Calculated properties

NbF4 (I4/mmm), 2D slab, 2-layer stack / r2SCAN+rVV10 / cleaving energy: 0.5 J/m^2
(010) Hf2NbVN4 surface (Cm), t_film = 7.8 Å / DFT (r2SCAN) / D(E) averaged from about 0.2 eV below to about 0.2 eV above E_F: 0.395 states/eV per atom
(11-20) ScInO surface (R-3m), t_film = 10.3 Å / r2SCAN+D3(BJ) / calculated bandgap energy: 0.0 eV
Tl2RuCl2Br4 (C2/m), (001) surface, 11.6 Å film / DFT (r2SCAN) / total magnetic moment per atom: 0.2 μB per atom
(001) LaZr8 surface (I4/mmm), t_film = 4.5 Å / DFT (PBEsol) (remark: doubtful) / D(E) averaged from about 0.2 eV below to about 0.2 eV above E_F: 1.083 states/eV per atom
(001) Zr3Al2O surface (P4132), t_film = 7.3 Å / SevenNet-0 (machine-learned potential) / surface formation energy: 1.5 J/m^2
MgZnSiO4 (P2/m) / vdW-DF / hole effective mass m_h* harmonically averaged over directions: 2.563 m_0
LuVO4 (P2/c), (001) surface, 7.6 Å film / DFT (PBEsol) / calculated bandgap energy: 2.4 eV; vs experiment: bulk LuVO4 (I41/amd): band gap = 3.8 eV (single crystal)
BaAu2Ga2 (I4/mmm) / hybrid DFT (HSE06) / calculated bandgap energy: 0.0 eV
TiIrO4 (Pmn21) / DFT (r2SCAN) / E_form: -2.1 eV/atom
Ti2Ta2Zn (Fmmm) / HISS / D(E) averaged from about 0.2 eV below to about 0.2 eV above E_F: 0.626 states/eV per atom
Ca2Pt2Cd, (010)-oriented slab, ~9 Å thick, outermost Pt replaced by Au / DFT (PBEsol) / mean nearest-neighbour distance: 2.787 Å / z_max − z_min of the atomic positions: 8.406 Å / first-neighbor distance from a substitutional site to the film's host atoms: 2.643 Å